We ran HSE06 on the (10-10) surface of Zr6CO2 in P-31m (19.5 Å film) (remark: doubtful: it includes the strain energy of another functional's geometry) and found that its surface energy is 1.63 J/m2.

We ran HSE12 on a (11-20)-oriented RuRh2Pd surface in No. 166 (slab thickness = 5.4 Å) and found that its theoretical band gap is 0.00 eV.

In experiments on SrBPO5 (P3121), a = 6.849 Å (trigonal). When stillwellite-type SrBPO5 is calculated with HSE06, the lattice constant a is 6.875 Å and the lattice constant c is 6.835 Å.

When the neutral aluminum vacancy in Sc3RuGa2Al3 in No. 157 (27-atom supercell) is calculated with HISS, the density of states within about 0.4 eV of the Fermi level is 0.401 states/eV per atom.

We ran HSE06 on the neutral zinc vacancy (site 2 of 5) in MgZn5O6 in No. 6 (24-atom supercell) and found that its theoretical widest gap near the Fermi level is 1.847 eV, its theoretical gap between filled and empty levels is 0.223 eV, its net spin moment of the cell is 2 μB and its largest spin moment on one atom is 0.539 μB.

When a neutral palladium antisite on the selenium site in K2Pd3Se4 in No. 70 (36-atom supercell) is calculated with r2SCAN (remark: doubtful: the result may have an error that comes from the set-up or the analysis), the mean outward shift of the defect site's first shell of neighbours is -0.140 Å.

We ran rVV10 on Se substituting for Cl in N5S5Cl in C2/c (1 in 4) and found that its net spin moment of the cell is 1 μB and its largest spin moment on one atom is 0.549 μB.

We ran WC on a (010)-oriented InGaTe3 surface in No. 14 (slab thickness = 8.1 Å) and found that its electron affinity is 4.30 eV.